Simulation summary

bare Ir(111), Br atom (bonded to 3 Ir of the surface) of adsorbed atomic Br, coverage 0.98 per nm² by PBEsol ΔSCF on r2SCAN+rVV10 geometries (remark: not checked against measurements) → core-level Br 3d5/2 binding-energy shift (relative to Br bonded to H in gaseous HBr, after adding the adsorbate-free surface's work function) -2.34 eV
N on O's site in a stack of amorphous Al2O3 between Mo(110) electrodes with 6.2 more O per nm², 1.0 Å from the electrode's outer plane at interface 1, at a site bonded to 1 Al + 3 Mo, 8.9×10¹³ per cm² by LAK (remark: one site in one model; the defect moves or rebonds away from this site) → number of Bader electrons that the electrode gains from the defect -0.20, Bader charge of the N atom -1.66 e
tetragonal (P42/nmc) Hf0.5Zr0.5O2 doped with 12.5 at.% Si (cation basis), zero stress, one Hf14Zr14Si4O64 special quasirandom structure (SQS) by PBEsol (remark: not checked against measurements; the tetragonal cell is distorted, and is tetragonal only on average; the cell is held, and may deform if free) → mean optical permittivity 5.09
the gas-phase ion-pair formation e⁻ + TaCl5(NH3) → TaCl4(NH3)⁺ + Cl⁻ + e⁻ by PBE0-D3(BJ)//ωB97X-D3(BJ) (remark: not checked against measurements) → thermochemical threshold energy at 0 K 6.89 eV
HfSiO4 (space group I41/amd), interstitial Zn by r2SCAN with HSE06 band edges (remark: a lower state may be missing; such peaks were too low in GaN) → emission peak if radiative (hole capture at charge 0) 2.68 eV
low-density amorphous InGaZnO4 (mass density 4.75 g/cm³) containing an H_i defect, 168-atom cell, configuration 8 by HISS + transition-state theory with r2SCAN prefactors (remark: a learned potential made the glass; the activation energy is too high, to judge by measurements) → log10 of the defect's diffusivity in cm²/s (at 100 °C, Fermi level at the conduction band minimum, with trapping at charge -1) -27.3, log10 of the defect's diffusivity in cm²/s (at 200 °C, Fermi level at the conduction band minimum, with trapping at charge -1) -22.0, log10 of the defect's diffusivity in cm²/s (at 300 °C, Fermi level at the conduction band minimum, with trapping at charge -1) -18.5, log10 of the defect's diffusivity in cm²/s (at 400 °C, Fermi level at the conduction band minimum, with trapping at charge -1) -16.0
gas-phase dissociative ionization e⁻ + GeH2(thf) → GeH(thf) + H⁺ + 2 e⁻, thf: tetrahydrofuran by r2SCAN-D4//ωB97X-D3(BJ) (remark: not checked against measurements) → thermochemical threshold energy at 0 K 16.54 eV
CN* on Co(0001), in-plane cell area 0.85 nm² by RPBE//rev-vdW-DF2 (remark: not checked against measurements) → mean formation energy per adsorbate (1.2 per nm², against CH4(g), NH3(g) and H2(g)) 2.63 eV, mean formation energy per adsorbate (2.4 per nm², against CH4(g), NH3(g) and H2(g)) 2.61 eV, mean formation energy per adsorbate (3.5 per nm², against CH4(g), NH3(g) and H2(g)) 2.66 eV, mean formation energy per adsorbate (4.7 per nm², against CH4(g), NH3(g) and H2(g)) 2.72 eV, mean formation energy per adsorbate (8.2 per nm², against CH4(g), NH3(g) and H2(g)) 3.05 eV, mean formation energy per adsorbate (9.4 per nm², against CH4(g), NH3(g) and H2(g)) 3.23 eV